Q: What does DFT-LDA give for rutile-type TiO2 with 2 substitutional Ga on the Ti sublattice and 2 interstitial Li per 8-formula-unit cell (configuration: lowest energy found, geometry: stress-free, space group: C2, axes: ideal rutile with a ≤ b, single domain, 0 K, fixed strain) (remark: the same calculation in r2SCAN+rVV10 missed its lab check; functionals give different forms of the rutile cell; undoped rutile TiO2 comes out much too soft)?
A: The lowest eigenvalue of ε(0) is 41.4.

Q: What does r²SCAN ΔSCF on r²SCAN+rVV10 geometries give for a C atom (bonded to N and 3 C; C-N 1.47 Å, C-C 1.53 Å) of intact adsorbed SiH2(NHtBu)2 on OH-terminated amorphous InGaZnO4 (6.9 OH nm⁻²) (adsorbed at an areal density of 0.43/nm²) (remark: its lab check passed, but had no case like this; one small patch, and a learned potential made the glass; the surface is metastable, as it has a lower form; a bond of the surface opens)?
A: The BE(C 1s) relative to E_vac of the surface prior to adsorption (single-line experimental calibration) is 290.53 eV.

Task: estimate the HISS result for the (Mg_Si–C_i) defect complex in 4H-silicon carbide (at the k site of the Si sublattice, magnetization 1 μB (charge state +1) and 0 μB (charge state 0), metastable geometry in charge state 0) (remark: it has rearranged away from the named sites).
Answer: ΔQ in the one-dimensional configuration coordinate diagram (+1/0) 1.51 amu^½ Å and maximum ionic displacement between the +1 and 0 charge states 0.21 Å

Q: What does HSE06//r²SCAN+rVV10 give for hydroxylated β-Ga2O3(010), with 5.8 terminal OH and 5.8 bridging OH per nm², after adsorbing 5.8 HF per nm² (1.37 nm² cell) (remark: the starting surface has a lower form)?
A: The VBM of the upper half of the slab vs. vacuum is -8.33 eV and the LUMO energy of the top half of the slab with respect to the vacuum level is -3.59 eV.

Q: What does DFT-LDA give for the AcBbA BcCaB to AcBbA CaAbC sliding transition in a bilayer of α-In2Se3-type Al2Se3 with the fourfold sides facing (stacking written from the bottom layer up, anion sites capitalized) (remark: the same calculation in r2SCAN+rVV10 missed its lab check)?
A: The width of a shear stacking boundary according to the Frenkel-Kontorova model is 4.84 nm.

Q: What does rev-vdW-DF2//r²SCAN+rVV10 give for the reaction Cl(g) → Cl(surface) on Cl-covered Ta(110) at a coverage of 19.6 Cl atoms/nm², starting from the clean surface (0.92 nm² slab cell) (remark: r2SCAN+rVV10 missed its lab check; a rebuilt layer, which a real surface needn't reach)?
A: The cumulative average reaction energy up to this coverage, starting from zero is -3.52 eV.

Q: What does r²SCAN+rVV10 give for the band of the bend of OH bonded to two Hf (the 2nd highest in wavenumber of 4 such; one mode per cell) at the reacting site after the step O-HfCl3* + H2O → O-HfCl2(OH)* + HCl (earlier: HfCl4 binds at O-H and loses Cl as HCl) on hydroxylated (-111)-oriented monoclinic HfO2 surface with 2.3 × 10¹⁴ terminal and 2.3 × 10¹⁴ bridging OH per cm² (1.3 nm² per periodic cell) (remark: not checked against measurements; the product may have lower forms)?
A: The infrared band strength per cell for out-of-plane polarisation is 75 km/mol.

Task: estimate the ωB97M-V/C-PCM//B3LYP-D4 result for aqueous-phase scission of the germanium–oxygen bond in Ge(SiH3)3-OH (a molecular model for SiGe) by HCl (3 extra explicit H2O, [preassociated etchant] = 1 M, associative mechanism) (remark: this method missed its lab check).
Answer: complexation free energy at 25 °C (reactant complex minus separated reactants) 5.0 kJ mol⁻¹, Gibbs free energy change at 25 °C from the separated reactants to transition state 1 (Ge-Cl bond-forming step) 15.5 kJ mol⁻¹, free energy ΔG of the reaction intermediate referenced to infinitely separated reactants (adduct, 25 °C) -24.0 kJ mol⁻¹ and relative free energy of the product complex (PC) at 25 °C, with the sum of the isolated reactants set to zero -25.9 kJ mol⁻¹

Task: estimate the r2SCAN meta-GGA result for an In atom (bonded to 6 O at 2.07 to 2.53 Å) in a-InGaZnO (In:Ga:Zn = 10:1:1) (melt-quench model no. 7, without defects) (remark: such values missed their lab check, which had only other elements; a learned potential made the glass; the sign means little, as η is near 1).
Answer: indium-115 quadrupolar coupling C_Q -298 MHz and quadrupole asymmetry parameter η 0.90

Q: What does HSE06 hybrid DFT give for the (F_i–H_i) defect complex in bixbyite indium sesquioxide in Ia-3, cubic (total magnetic moment 1 μB for q = +1 and 0 μB for q = 0)?
A: The ΔQ in the one-dimensional configuration coordinate diagram (+1/0) is 3.07 amu^½ Å and the maximum ionic displacement between the +1 and 0 charge states is 0.16 Å.

Q: What does rev-vdW-DF2 give for an ordered monolayer of the carboxylic acid C19H38O2 (R-COOH → RCOO* + ½ H2, R = octadecyl) on bare Al(111) (4.84 molecules per nm², 1 per cell) (remark: this kind of calculation missed its lab check; such changes were mostly too negative; a thicker slab binds a little more weakly)?
A: The work function shift relative to the uncoated surface is -1.90 eV.

Q: What does optB88-vdW//rev-vdW-DF2 give for CH3OH adsorbed on the Al/Cu-terminated (001) surface of η2-CuAl, indexed with b < c < a (remark: the same calculation in rev-vdW-DF2 missed its lab check on binding energies)?
A: The harmonic free energy of adsorption at 10 Pa and 200 °C is 0.16 eV, the harmonic free energy of adsorption at 10 Pa and 300 °C is 0.40 eV and the harmonic free energy of adsorption at 10 Pa and 400 °C is 0.63 eV.

Task: estimate the LDA + Kubo-Greenwood on PBEsol geometries result for Ru54Ta36C10 (amorphous) (melt-quenched, static structure) (remark: the same calculation in r2SCAN missed its lab check on glasses; a learned potential made the glass).
Answer: residual electrical resistivity 139 micro-ohm cm

Q: What does r²SCAN-D4/SMD//B3LYP-D4 give for aqueous Si-O scission with H2PO4⁻ as the etching species (Si(OSiH3)(OH)2-OH cluster for SiO2) (3 additional explicit water molecules, 1 M etchant, associative mechanism) (remark: this method missed its lab check)?
A: The complexation free energy at 25 °C (reactant complex minus separated reactants) is -0.9 kJ mol⁻¹, the Gibbs free energy change at 25 °C from the separated reactants to transition state 1 (Si-O bond-forming step) is 38.2 kJ mol⁻¹, the Gibbs free energy of the first intermediate (adduct) relative to the separated reactants at 25 °C is 27.0 kJ mol⁻¹, the G(TS2) − G(separated reactants) for H transfer at 25 °C is 37.6 kJ mol⁻¹, the Gibbs free energy of the second intermediate (adduct) relative to the separated reactants at 25 °C is 38.1 kJ mol⁻¹ and the G(TS3, Si-O breaking) − ΣG(isolated reactants) at 25 °C is 44.6 kJ mol⁻¹.

Task: estimate the PBEsol on HSE06 geometries result for Mg_B in h-boron nitride (at the measured lattice, charge +1, spin 1, about C3v symmetry, nucleus: B with 3 N at 1.44 to 1.45 Å, 3.43 Å from the atom with the most spin, mean of 3 alike).
Answer: isotropic ¹¹B hyperfine coupling constant 0.00 MHz, axial part b of the boron-11 hyperfine tensor (where A∥ = a + 2b) 0.28 MHz, boron-11 quadrupole coupling constant (QCC) 3.46 MHz and Voronoi atomic spin population ρ 0.000 electrons

Q: What does binary-encounter-Bethe (BEB) theory on G0W0 levels//ωB97X-D3(BJ) give for gaseous Si(NMe2)3(OMe) (name: tris(dimethylamino)(methoxy)silane) (remark: not checked against measurements)?
A: The electron-impact ionisation rate coefficient for Maxwellian electrons at kT = 2 eV is 1.1e-15 m³/s, the electron-impact ionisation rate coefficient for Maxwellian electrons at kT = 3 eV is 7.5e-15 m³/s, the electron-impact ionisation rate coefficient for Maxwellian electrons at kT = 5 eV is 4.5e-14 m³/s and the electron-impact ionisation rate coefficient for Maxwellian electrons at kT = 10 eV is 2.3e-13 m³/s.

Task: estimate the GGA-PBEsol result for calcium- and zirconium-codoped wurtzite AlN, with 16.7% and 16.7% of cation sites occupied, respectively ((0001) film under 0% biaxial strain, one quasirandom Al32Ca8Zr8N48 supercell, lowest of the unconstrained polarization-reversal paths found, 48 f.u. reversed) (remark: not checked against measurements).
Answer: polarization switching barrier 34.3 meV per formula unit

Task: estimate the r²SCAN+rVV10//rev-vdW-DF2 result for the dissociation of adsorbed NH3 into adsorbed NH2 and H on AlCl-precovered Al/Co-terminated CoAl(110) (6.6 AlCl/nm²) (slab cell with a surface area of 0.91 nm²) (remark: not checked against measurements; the slab's lower magnetic state isn't used).
Answer: Δ_rE for separately adsorbed species -0.25 eV

Task: estimate the r²SCAN+rVV10 result for an N atom (bonded to H and 2 C, and to Si of the surface; donating an H bond to N) of intact adsorbed HNMe2 on non-crystalline Si3N4 with 4.3 F and 4.3 NH terminations per nm² (adsorbed at an areal density of 0.86/nm²) (remark: one small patch, and a learned potential made the glass; the surface is metastable, as it has a lower form).
Answer: length of the N–H bond 1.03 Å, length of the N–C bond 1.48 Å, N–Si bond length to the surface 2.05 Å, donated H-bond length (H···N) 2.04 Å and height h above the top non-H atom of the adsorbate-free slab 0.1 Å

Task: estimate the LAK with a full core hole on r²SCAN geometries result for an O atom (neighbours Ga at 1.90 Å (which has 4 O), Zn at 2.01 Å (4 O), In at 2.17 Å (5 O), In at 2.28 Å (6 O)) in amorphous In-Ga-Zn oxide (In:Ga:Zn = 3:1:1) (defect-free, quenched sample 6, 1 eV broadening, energy scale calibrated to ZnO's measured peak) (remark: such values missed their lab check; a learned potential made the glass).
Answer: O K-edge absorption onset at a cross section of 0.25 Mb 532.34 eV, center of mass of the O K-edge XAS spectrum between 528 and 548 eV 538.56 eV, E_peak (O K-edge XAS, peak 1 of 2) 534.3 eV and photon energy of O K-edge absorption peak 2 of 2 537.9 eV

Task: estimate the ωB97X-D3(BJ) result for gaseous Sc(SiBrF2)Br2 (remark: a species has a lower isomer).
Answer: permanent electric dipole moment (μ) 0.89 D

Task: estimate the r²SCAN-D4//ωB97X-D3(BJ) result for the gas-phase oxidative addition CoH(PF3)3 + Si2H6 → CoH(SiH3)2(PF3)3 (remark: the same calculation in ωB97M-V missed its lab check on transition metals' reaction enthalpies).
Answer: enthalpy of reaction at 298 K -164.9 kJ mol⁻¹

Task: estimate the harmonic transition-state theory on RPBE//rev-vdW-DF2 result for the reaction of adsorbed RhCl(PF3)2 with adsorbed Al to give adsorbed Rh(PF3)2 and adsorbed AlCl on Rh(211) pre-covered with 5.6 Al atoms per nm² (slab cell with a surface area of 1.78 nm²) (remark: an adsorbed state may be short-lived; it may split as it lands; may be too fast, as any rise to the separated fragments isn't counted).
Answer: common logarithm of the rate constant of the forward reaction in s⁻¹ per site, at 200 °C and unit coverages 12.3, common logarithm of the rate constant of the forward reaction in s⁻¹ per site, at 300 °C and unit coverages 12.3 and common logarithm of the rate constant of the forward reaction in s⁻¹ per site, at 400 °C and unit coverages 12.4

Task: estimate the HSE06 hybrid DFT result for Ru_In in ordered In0.25Al0.75P in P-43m, cubic (alloy with ordered site occupancies).
Answer: maximum stable charge state, q_max 1 e